DFT results

compound, space group, case, method, remark, result
NbNi3, Pmmn, -0.75% biaxial strain in the (001) plane, PET-MAD-S 1.6 (machine-learned potential), -, "energy relative to the unstrained cell 1.453 meV/atom; mean in-plane stress, positive in tension -2.624 GPa"
GeSSe, -, "sheet, -1.6% biaxial strain in its plane", PET-OMat-S (machine-learned potential), -, "energy relative to the unstrained cell 5.352 meV/atom; mean in-plane stress, positive in tension -1.541 N/m"
4H-SiC, -, uniaxial strain ε = +1.6% along [1-100], PW91, -, "energy relative to the unstrained cell 3.742 meV/atom; uniaxial stress, positive in tension 7.263 GPa"
w-BN, -, +0.8% isotropic strain within the (10-10) plane, revPBE, -, "energy relative to the unstrained cell 2.429 meV/atom; mean in-plane stress, positive in tension 7.937 GPa"
YScInN3, P3m1, -1.6% isotropic strain within the (10-10) plane, DFT (PBEsol), -, "energy relative to the unstrained cell 8.188 meV/atom; mean in-plane stress, positive in tension -6.486 GPa"
LaAlO3, Imma, +1.12% shear strain between [100] and [010], AM05, -, energy relative to the unstrained cell 0.421 meV/atom; shear stress 1.284 GPa
MoSe2, -, "2D sheet, uniaxial strain of -1.2% in the sheet plane, transverse to the shortest primitive vector", SevenNet-0 (machine-learned potential), -, "energy relative to the unstrained cell 0.895 meV/atom; uniaxial stress, positive in tension -0.741 N/m"
Fe2Ni3, R-3m, +1.5% isotropic strain within the (0001) plane, EAM (force field), -, "energy relative to the unstrained cell 4.662 meV/atom; mean in-plane stress, positive in tension 4.267 GPa"
ordered W0.5Mo0.5SSe, -, "2D sheet, biaxial in-plane strain ε = +0.75%", GFN1-xTB (tight binding), -, "energy relative to the unstrained cell 1.234 meV/atom; mean in-plane stress, positive in tension 0.834 N/m"
Fe2Co2PtNi, P4mm, "+3.6% biaxial strain in the (001) plane, other dimensions held", EAM (force field), -, "energy relative to the unstrained cell 35.69 meV/atom; mean in-plane stress, positive in tension 12.49 GPa"
W2MoO9, Cmmm, uniaxial strain ε = +2% along [100], DFT (PBE), doubtful, energy relative to the unstrained cell 6.158 meV/atom
HfTiO4, Pc, -1% biaxial strain in the (010) plane, PET-OMat-S (machine-learned potential), -, "energy relative to the unstrained cell 2.837 meV/atom; mean in-plane stress, positive in tension -4.185 GPa"
alpha-ZrSi, Pnma, +1.12% shear strain between [010] and [100], PET-OMat-S (machine-learned potential), -, energy relative to the unstrained cell 0.915 meV/atom; shear stress 1.484 GPa
GeSi5, I-4m2, -2.25% isotropic strain within the (001) plane, SevenNet-0 (machine-learned potential), -, "energy relative to the unstrained cell 9.597 meV/atom; mean in-plane stress, positive in tension -3.246 GPa"
MoAl12, Im-3, strained +1.5% in shear between [110] and [001], PET-OMat-S (machine-learned potential), -, energy relative to the unstrained cell 0.580 meV/atom; shear stress 0.739 GPa
Pb4SnSe5, I4/mmm, -1.6% uniaxial strain along [001], GFN1-xTB (tight binding), -, "energy relative to the unstrained cell 6.098 meV/atom; uniaxial stress, positive in tension -4.989 GPa"
Bi3SbSeTe5, Cm, -1% biaxial strain in the (100) plane, PET-OMat-S+D3(BJ) (machine-learned potential), -, "energy relative to the unstrained cell 1.111 meV/atom; mean in-plane stress, positive in tension -0.521 GPa"
Pb3SiGe4, P3m1, uniaxial strain ε = +1.5% along [1-100], MACE-MPA-0 (machine-learned potential), -, "energy relative to the unstrained cell 0.981 meV/atom; uniaxial stress, positive in tension 0.707 GPa"
TiO2, P3_221, -1.2% isotropic strain within the (11-20) plane, GFN1-xTB (tight binding), -, "energy relative to the unstrained cell 1.212 meV/atom; mean in-plane stress, positive in tension -0.797 GPa"
Pb2TiVS6, Pmm2, +1.6% biaxial strain in the (001) plane, DFT (r2SCAN), doubtful: it includes the strain energy of another functional's geometry, energy relative to the unstrained cell 4.581 meV/atom
CoPtNi6Si4, Pm, +0.8% uniaxial strain along [010], MACE-MPA-0 (machine-learned potential), -, "energy relative to the unstrained cell 0.452 meV/atom; uniaxial stress, positive in tension 1.597 GPa"
LiNbO3, C2/m, -2.25% biaxial (010) strain at constant perpendicular cell length, CHGNet 0.3.0+D3(BJ) (machine-learned potential), -, "energy relative to the unstrained cell 2.915 meV/atom; mean in-plane stress, positive in tension -1.748 GPa"
ordered Hf0.5Zr0.25Ti0.25O2, P2, uniaxial strain ε = +0.8% along [001], DFT (PBEsol), -, "energy relative to the unstrained cell 0.229 meV/atom; uniaxial stress, positive in tension 0.700 GPa"
BaPbTiSnO6, F-43m, uniaxial strain ε = -1.2% along [001], DFT (LDA), -, "energy relative to the unstrained cell 1.663 meV/atom; uniaxial stress, positive in tension -3.306 GPa"